Calculated properties

A Mn_{Zn} center in ZnCd3Se4 (#215) was studied in r2SCAN+rVV10 with HSE06 band edges, where its number of unpaired spins in charge state 0 equals 5. Within r2SCAN with HSE06 band edges, a Be_{B} center in Na2KBO3 (#59) (remark: further charges may be stable) is found to have a number of unpaired spins in charge state 0 of 1 and a number of unpaired spins in charge state -1 of 0.00. Within r2SCAN with HSE06 band edges, a v_{O} center in TaO5P (#62) (site 4a at 0 0 0) (remark: further charges may be stable; By its imaginary polar vibration the perfect crystal would distort at 0 K, and these numbers are for the undistorted form) is found to have a number of unpaired spins in charge state +2 of 0.00, a number of unpaired spins in charge state +1 of 1 and a number of unpaired spins in charge state 0 of 0.00. A Fe_{Ti} center in FeOCl-type TiNBr was studied in r2SCAN+rVV10 with HSE06 band edges (remark: further charges may be stable), where its number of unpaired spins in charge state 0 equals 4 and its number of unpaired spins in charge state -1 equals 5. Within r2SCAN with HSE06 band edges, a C_{N} center in GaZnON (#29) is found to have a number of unpaired spins in charge state +1 of 2, a number of unpaired spins in charge state 0 of 1 and a number of unpaired spins in charge state -1 of 0.00. Within r2SCAN with HSE06 band edges, a Cl_{O} center in magnesite (MgCO3) (#167) is found to have a number of unpaired spins in charge state +1 of 0.00, a number of unpaired spins in charge state 0 of 1 and a number of unpaired spins in charge state -1 of 0.00. A N_{O} center in Lu3B5O12 (#53) (site 4g at 0.25 0.66 0.25) was studied in r2SCAN with HSE06 band edges (remark: further charges may be stable), where its number of unpaired spins in charge state 0 equals 1 and its number of unpaired spins in charge state -1 equals 0.00. Mo on V's site in LiVO2(TeO3) (P212121) was studied in r2SCAN with HSE06 band edges (remark: further charges may be stable), where its number of unpaired spins in charge state +1 equals 0.00 and its number of unpaired spins in charge state 0 equals 1. Within r2SCAN with HSE06 band edges, a v_{O} center in SrBa2SeO6 (#225) (remark: further charges may be stable) is found to have a number of unpaired spins in charge state +2 of 0.00, a number of unpaired spins in charge state +1 of 1 and a number of unpaired spins in charge state 0 of 0.00. Al on Ge's site in Ge(SeO3)2 (Pa-3) was studied in r2SCAN with HSE06 band edges, where its number of unpaired spins in charge state +1 equals 0.00, its number of unpaired spins in charge state 0 equals 1 and its number of unpaired spins in charge state -1 equals 0.00. A La_{Ca} center in CaAs2O6 (#162) was studied in r2SCAN with HSE06 band edges, where its number of unpaired spins in charge state +1 equals 0.00, its number of unpaired spins in charge state 0 equals 1 and its number of unpaired spins in charge state -1 equals 0.00. Within r2SCAN with HSE06 band edges, a N_{Al} center in Al7YN8 (#8) (site 4b at 0.25 0.26 0.51) (remark: further charges may be stable) is found to have a number of unpaired spins in charge state +2 of 0.00, a number of unpaired spins in charge state 0 of 0.00, a number of unpaired spins in charge state -1 of 1, a number of unpaired spins in charge state -2 of 0.00, a number of unpaired spins in charge state -3 of 1 and a number of unpaired spins in charge state -4 of 0.00.